Calculated properties

Q: What does SevenNet-0 (machine-learned potential) give for 2H delafossite InCuO2?
A: The total energy with respect to the P4mm structure is -389.6 meV atom⁻¹.